* (101) surface of α-cristobalite SiO2 with 4.9 Q³ silanols/nm², band of the O-H stretch of weakly hydrogen-bonded OH bonded to Si (the higher in wavenumber of 2 such; 2 modes per cell) at the reacting site before the step O-H* + SiMe3(OMe) → O-SiMe2(OMe)* + CH4, 1.6 nm² surface cell: rev-vdW-DF2 (remark: not checked against measurements) out-of-plane IR intensity per cell 5.0 km/mol